When the transition state of the gas-phase protolysis MoH(NH2)Cp2 + NH3 → Mo(NH2)2Cp2 + H2 (on the S = 0 spin surface) is calculated with ωB97X-D3(BJ), the H···H distance (forming bond) is 0.99 Å and the forming H···H Mayer bond order is 0.48. We ran ωB97X-D3(BJ) on the transition state of the gas-phase protolysis SiH(CH3)3 + CH3CH2OH → Si(CH3)3(OCH2CH3) + H2 (singlet path) and found that its H···H distance (forming bond) is 1.20 Å and its forming H···H Mayer bond order is 0.34.